compound; symmetry; system; functional; remark; result
VSnSe4; -; two-dimensional crystal; PBE; doubtful: it includes the strain energy of another functional's geometry; energy of formation -0.44 eV per atom
GaB5As6; Pmm2, no. 25; -; MACE-MPA-0 (machine-learned potential); -; volume 15.1 Å³ per atom